DFT results

bilayer GaSe-structure Ga2SeTe in AbbA CbbC stacking with Se faces meeting at the interface (Te-Ga-Ga-Se below, Se-Ga-Ga-Te above), sites lettered from the bottom, anions in capitals; rev-vdW-DF2 with spin-orbit coupling (remark: not checked against measurements); valence band maximum relative to the vacuum above (at Γ): -4.980 eV; share of the valence band maximum on layer 1 from the bottom: 50 %; share of the valence band maximum on layer 2 from the bottom: 50 %; conduction band minimum relative to the vacuum above (at Γ): -4.224 eV; share of the conduction band minimum on layer 1 from the bottom: 50 %; share of the conduction band minimum on layer 2 from the bottom: 50 %
a-GaZnO (Ga:Zn = 5:1), Ga atom (bonded to 5 O; to 4 O without the defect; 2.47 Å from the defect) at interstitial H (charge -1; as a hydroxyl; nearest metals Zn at 2.5 Å, Ga at 2.5 Å, Ga at 2.5 Å, Ga at 2.6 Å and Ga at 2.8 Å); r2SCAN (remark: not checked against measurements; a learned potential made the glass; metals trap two of the electrons; includes a lasting rearrangement of the glass; without the cell's charged background, about 0.2 eV higher per unit of positive charge; with the core hole its sign may differ); initial-state Ga 1s binding-energy shift (relative to its element's mean in the defect-free film): 0.41 eV; initial-state Ga 1s binding-energy shift (relative to the same atom without the defect): -0.24 eV
gas-phase ligand exchange In(CH3)3 + Si(CH3)3(N(CH3)2) → In(N(CH3)2)(CH3)2 + Si(CH3)4; r2SCAN-D4//ωB97X-D3(BJ) (remark: not checked against measurements); activation enthalpy at 298 K (from separated reactants, singlet path): 113.6 kJ/mol
β-Si3N4, silver at the silicon position, charge 0, spin 3/2, about Cs symmetry, nucleus: Si with 4 N at 1.71 to 1.74 Å, 4.13 Å from the atom with the most spin, mean of 2 alike; HSE06 (remark: the isotropic part lacks core polarization); principal ²⁹Si hyperfine value (smallest in size): 4.10 MHz; principal ²⁹Si hyperfine value (middle in size): 5.50 MHz; principal ²⁹Si hyperfine value (largest in size): 5.88 MHz